Computed values

DFT-PBEsol run on lone Bi adatom on the H-terminated diamond(111) surface, one H per top-layer C atom (remark: the same calculation in r2SCAN+rVV10 missed its lab check on barriers; a barrier under about 0.01 eV isn't resolved) finished: E_d (hopping, easiest direction) = 0.001 eV
r2SCAN+rVV10 run on a single Mn adatom on bare TaC(100) (remark: this method missed its lab check on barriers) finished: E_d (hopping, easiest direction) = 0.183 eV
r2SCAN+rVV10 run on Cr monomer on Rh(100) (remark: this method missed its lab check on barriers; the program warned about an electronic state; functionals disagree on its spin) finished: E_d (hopping, easiest direction) = 0.630 eV, activation barrier for atomic exchange between the adatom and the surface layer = 1.339 eV
RPBE run on single Ir adatom on bare C54-TiSi2(001) (remark: the same calculation in r2SCAN+rVV10 missed its lab check on barriers; the adatom is metastable, as it's lower once it enters or rearranges the surface; it may sink or react before it hops; the thin slab distorts; the surface is metastable, as it has a lower form) finished: E_d (hopping, easiest direction) = 0.588 eV
r2SCAN+rVV10 run on a single Pd adatom on bare monoclinic HfO2(-111) (remark: this method missed its lab check on barriers) finished: E_d (hopping, easiest direction) = 0.632 eV
r2SCAN+rVV10 run on a single Mo adatom on Cu(111) with Cr in a quarter of its top layer (remark: not checked against measurements; functionals disagree on its spin; the added element's arrangement is assumed) finished: E_d (hopping, easiest direction) = 0.150 eV
RPBE run on Zn monomer on Ir(100) (remark: the same calculation in r2SCAN+rVV10 missed its lab check on barriers) finished: E_d (hopping, easiest direction) = 0.585 eV
RPBE run on a single Mo adatom on Au(111) under 3% of biaxial tension (remark: not checked against measurements; a lower route may have been missed; a lower site may have been missed; the adatom is metastable, as it's lower once it enters or rearranges the surface; functionals disagree on its spin) finished: E_d (hopping, easiest direction) = 0.673 eV, activation barrier for atomic exchange between the adatom and the surface layer = 0.028 eV
HSE06//r2SCAN+rVV10 run on atomic Ge on a single PtSe2 sheet (1T polytype, isolated adatom) (remark: the same calculation in r2SCAN+rVV10 missed its lab check on barriers) finished: E_d (hopping, easiest direction) = 0.875 eV
rev-vdW-DF2 run on Ga adatom on bare GaAs(110) (remark: the same calculation in r2SCAN+rVV10 missed its lab check on barriers) finished: E_d (hopping, easiest direction) = 0.131 eV, activation energy for adatom hopping in the second easiest direction = 0.457 eV
rev-vdW-DF2 run on isolated Au adatom on monolayer MoS2 under 3% biaxial tensile strain (remark: the same calculation in r2SCAN+rVV10 missed its lab check on barriers) finished: E_d (hopping, easiest direction) = 0.041 eV
DFT-PBEsol run on atomic H on a single HfSe2 sheet (1T polytype, isolated adatom) (remark: the same calculation in r2SCAN+rVV10 missed its lab check on barriers) finished: E_d (hopping, easiest direction) = 0.171 eV